We ran rev-vdW-DF2 on r2SCAN+rVV10 geometries on one Pd adatom on unsupported monolayer 1H-MoS2 with both S sites of one vertical column occupied by O (remark: the same calculation in r2SCAN+rVV10 missed its lab check) and found that its energy at the penetration transition state, referenced to the free atom is 2.87 eV and its saddle-point energy for permeation through the sheet, relative to an adatom on the pristine sheet is 5.21 eV.

When gaseous AlH2(acac) (10 Pa in 100 Pa of N2, acac: acetylacetonate) is calculated with unimolecular rate theory on r2SCAN-D4//PBE0-D3(BJ) (remark: the same calculation in ωB97M-V missed its lab check on main-group rates), the log10(k_tot/s⁻¹) for one-step unimolecular decomposition at 100 °C is -13.1, the log10(k_tot/s⁻¹) for one-step unimolecular decomposition at 200 °C is -7.6, the log10(k_tot/s⁻¹) for one-step unimolecular decomposition at 300 °C is -4.0, the log10(k_tot/s⁻¹) for one-step unimolecular decomposition at 400 °C is -1.5 and the temperature at which the total single-step unimolecular decomposition rate constant reaches 0.01 s⁻¹ is 375 °C.

When the Au_Si-C_i complex in Si (charge -2, spin 1/2, about Cs symmetry, nucleus: Si with 4 Si at 2.30 to 2.36 Å, 3.35 Å from the atom with the most spin, mean of 2 alike) is calculated with r2SCAN on HSE06 geometries (remark: another electronic state than HSE06's), the integrated spin magnetization in the atom's Voronoi volume is 0.039 electrons.

When the Ge_Se defect in As2Se3 in C2/m, #12 (on the 4i site with 3 As neighbours at a mean 2.64 Å) is calculated with HSE06, the distance between Ge and its nearest neighbor As in the 0 charge state is 2.49 angstrom, the off-centre displacement of the Ge atom at charge 0 is 0.73 angstrom, the distance between Ge and its nearest neighbor As in the -2 charge state is 2.49 angstrom and the off-centre displacement of the Ge atom at charge -2 is 0.14 angstrom.

When silicon-terminated (10-11) surface of C40 VSi2, flat and clean (cut with its top layer 0.52 Å above the next (Si/V) layer, primitive surface cell) is calculated with LAK + Boltzmann transport (remark: the same calculation in r2SCAN missed its lab check on pure metals), the diffuse scattering fraction 1 - p (0 for specular scattering) is 0.633, the thickness-normalized surface resistivity contribution, Δρ·t per surface, thick film, current-direction average is 23.18 μΩ cm nm, the resistivity size-effect coefficient per surface, Δρ × t, thick-film limit, transport along [1-210] is 17.37 μΩ cm nm, the resistivity size-effect coefficient per surface, Δρ × t, thick-film limit, transport along [10-1-2] is 29.08 μΩ cm nm, the surface diffuseness 1 − p of the unrelaxed structure (0 = fully specular) is 0.627 and the slope of film resistivity versus inverse thickness per surface, thick-film limit, if surface scattering were fully diffuse is 36.62 μΩ cm nm.

When an O atom (neighbours Ga at 1.93 Å (which has 6 O), In at 2.16 Å (5 O), In at 2.19 Å (5 O)) in amorphous InGaZnO4 (a-InGaZnO4) (defect-free, quenched sample 4, 1 eV broadening, energy scale calibrated to ZnO's measured peak) is calculated with r2SCAN with a full core hole (remark: not checked against measurements; a learned potential made the glass), the maximum cross-section σ_max of the 1st of 3 O K-edge absorption peaks is 0.71 Mb, the O K-edge XAS peak cross-section (peak 2 of 3) is 1.01 Mb and the σ_abs at the 3rd of 3 O K-edge peaks is 0.94 Mb.

We ran r2SCAN+rVV10 on F2 on β-Si3N4(0001) with surface coverages of 6.0 OH/nm² and 6.0 NH/nm² (coverage 0.67 per nm², intact) (remark: the surface is metastable, as it has a lower form; at best metastable, as a reacted form is lower in r2SCAN+rVV10) and found that its net atoms-in-molecules (Bader) charge on the adsorbate is -0.06 e and its change in vacuum level on adsorption is 0.04 eV.

We ran DD-PBE0 on HSE06 geometries on the La_Zr defect in ordered Hf0.5Zr0.5O2 in Pc, #7 (polar orthorhombic phase, Hf and Zr in alternate (001) planes, charge 0, spin 1/2, about C1 symmetry) (remark: a lower, rearranged state exists) and found that its total spin population on the Hf atoms is 0.00 electrons, its total spin population on the La atoms is 0.03 electrons, its total spin population on the O atoms is 0.99 electrons and its total spin population on the Zr atoms is -0.02 electrons.

When R3m InGaZnO4 with 6.25% of the O atoms replaced by H (3.1×10²¹ cm⁻³) (crystal with Ga and Zn in separate layers, periodic array of neutral dopants, site beside 1 Ga and 3 Zn, at the undoped r2SCAN lattice, no spin-orbit coupling) is calculated with TASK on r2SCAN geometries (remark: the same calculation in HSE06 missed its lab check), the calculated dopant-induced band-gap change ΔEg between host-derived band edges is 0.507 eV.

We ran optB88-vdW//rev-vdW-DF2 on breakdown of CHCHO already adsorbed on ruthenium (10-11) into HCO* and CH* (remark: the same calculation in rev-vdW-DF2 missed its lab check) and found that its Ea from the adsorbed reactant is 0.76 eV.

When [Fe(C2H5NO2)(OH)(H2O)4]²⁺(aq) (octahedral, sextet, ligand bound by 1 carboxyl O, protonated at amine N; ligand, in any protonation state: glycinate) is calculated with ωB97M-V/SMD//B3LYP-D4 with no outer waters, the Wiberg bond index between Fe and the carboxyl O of the ligand is 0.29, the bond order between iron and coordinated OH⁻ from Wiberg analysis is 0.68, the smallest Fe–O(water) Wiberg bond index (WBI) is 0.15 and the maximum iron–water bond order (Wiberg) is 0.24.

We ran optB88-vdW//rev-vdW-DF2 on the reaction CH2C(O)CHC(CH2)O* + O* → CH2C(O)CHC(CH)O* + OH* on Rh(211) (remark: not checked against measurements) and found that its ΔE_rxn (species adsorbed separately) is -0.11 eV.

When a surface Ir atom (bonded to 9 Ir, and to F of the adsorbate; 1.2 Å below the adsorbate-free surface's top heavy atom) beside reacted CF2 (split into CF (on Ir and O) and F (on Ir)) on Ir(111), with a quarter layer of O in fcc hollows (2×2) (coverage 0.98 per nm²) is calculated with PBEsol ΔSCF on r2SCAN+rVV10 geometries (remark: its lab check passed, but had no case like this; other products may be lower), the Ir 4f7/2 core-electron binding energy (CEBE) from EF on a scale anchored to one measured line is 60.81 eV and the ΔBE(Ir 4f7/2) vs. the substrate peak is 0.01 eV.

When Al(N(CH3)2)(Cp)_ads → Al(Cp)_ads + N(CH3)2_ads on IrAl(110) (Al/Ir termination, Cp = cyclopentadienyl) is calculated with rev-vdW-DF2 (remark: this method puts whole depositions too far uphill), the ΔE_rxn (species adsorbed separately) is 0.45 eV.

When CH4 adsorbed on the (110) facet of tetragonal-phase MoSi2 terminated by molybdenum and silicon is calculated with detailed balance with unit sticking on r2SCAN+rVV10//rev-vdW-DF2 (remark: the same calculation in rev-vdW-DF2 missed its lab check on binding energies), the log10 of the rate constant for desorption in s⁻¹ at 200 °C is 11.0, the log10 of the rate constant for desorption in s⁻¹ at 300 °C is 11.3 and the log10 of the rate constant for desorption in s⁻¹ at 400 °C is 11.5.

We ran r2SCAN on an O atom (bonded to 1 In and 3 Zn; to 4 Zn without the defect; 2.57 Å from the defect) at an O vacancy (charge +2; the missing O was bonded to 1 In and 3 Zn; nearest metals Zn at 1.7 Å, In at 2.0 Å, Zn at 2.6 Å, Zn at 3.1 Å and Zn at 3.2 Å) in amorphous InZnO_x (In/Zn = 1/3) (remark: not checked against measurements; a learned potential made the glass; without the cell's charged background, about 0.2 eV higher per unit of positive charge; with the core hole its sign may differ) and found that its initial-state O 1s core-level binding energy shift relative to the O average in the defect-free film is 0.08 eV and its ΔEB(O 1s, initial state) with respect to the same site in the defect-free cell is 0.01 eV.